Computed values

With r²SCAN+rVV10, we obtain for Br2 F2 Pt1 (space group P2_1/c) a volume of 19.7 Å³/atom.

Calculations on Hf1 N4 Ta2 (space group Cmcm) with r²SCAN yield a volume of 11.1 Å³/atom.

With r²SCAN, we obtain for ammonium copper trifluoride (space group I4/mcm) a volume of 7.5 Å³/atom.

With r²SCAN, we obtain for La2NiN (space group Cmcm) a volume of 20.5 Å³/atom.

Calculations on Fe1 Mn2 Nb1 Si1 Zr1 (space group Cmc2_1) with r²SCAN yield a volume of 14.3 Å³/atom.

With r²SCAN, we obtain for B4 Ba1 H1 N5 (space group Pnma) a volume of 13.0 Å³/atom.

Calculations on Bi2 In4 Pb1 Te1 (space group P4mm) with r²SCAN+rVV10 yield a volume of 30.2 Å³/atom.

Calculations on Hf1 O28 Si8 Tc1 Y6 (space group P1) with r²SCAN yield a volume of 12.8 Å³/atom.

With r²SCAN, we obtain for Cs2TeI6 (space group Fm-3m) a volume of 46.9 Å³/atom.

With HSE06, we obtain for ordered Mg0.5Cd0.25Zn0.25O (space group I-42m) a volume of 12.8 Å³/atom.

Calculations on Bi2 Ir1 Pd7 Sb6 (space group P-3m1) with r²SCAN yield a volume of 21.0 Å³/atom.

With r²SCAN, we obtain for ScTi2Mo2Ru2 (space group R-3m) a volume of 15.5 Å³/atom.